{"formula": "potassium scandium hydride (K2ScH5)", "sg": "P4/mmm", "xc": "DSH", "calculated band gap [eV]": 5.74}
{"formula": "ZrGaZn2 intermetallic", "sg": "I4/mmm", "xc": "PBEsol", "N(E) within ~0.2 eV of EF [states/eV per atom]": 0.541, "average Fermi velocity [10⁵ m/s]": 5.666}
{"formula": "Ru2FeAl", "sg": "Fm-3m", "case": "+0.8% biaxial strain in the (110) plane", "xc": "LDA", "remark": "not the ground state", "average volume per atom [A^3/atom]": 12.6}
{"formula": "beta-cobalt", "case": "-1% uniaxial strain along [001]", "xc": "PBEsol+SOC", "total magnetic moment per atom [μ_B/atom]": 1.62, "measured": "unstrained Co (fcc, Fm-3m): saturation moment per atom = 1.8 μB"}